{"formula": "La2AgGa3", "sg": "P3m1", "xc": "DFT-r2SCAN", "elastic constant (C11) [GPa]": 122, "elastic constant (C12) [GPa]": 50.2, "elastic constant (C13) [GPa]": 48.7, "elastic constant (C33) [GPa]": 72.4, "elastic constant (C44) [GPa]": 47.7, "elastic constant (C14) [GPa]": -2.1}
{"formula": "Mg2Ag3Ga4", "sg": "C2/m", "xc": "DFT-r2SCAN", "remark": "elastically unstable", "elastic constant (C44) [GPa]": 20.8, "elastic constant (C55) [GPa]": 18.1, "elastic constant (C66) [GPa]": 3.9, "elastic constant (C15) [GPa]": -11.6, "elastic constant (C25) [GPa]": 5.8, "elastic constant (C35) [GPa]": 4.2}
{"formula": "LaGeSi", "sg": "I-4m2", "xc": "DFT-r2SCAN", "elastic constant (C11) [GPa]": 104, "elastic constant (C12) [GPa]": 45.8, "elastic constant (C13) [GPa]": 70.3, "elastic constant (C33) [GPa]": 74.5, "elastic constant (C44) [GPa]": 20.4, "elastic constant (C66) [GPa]": 44.3}
{"formula": "Zr6Ir7Al16", "sg": "Fm-3m", "xc": "DFT-r2SCAN", "elastic constant (C11) [GPa]": 271, "elastic constant (C12) [GPa]": 119, "elastic constant (C44) [GPa]": 113}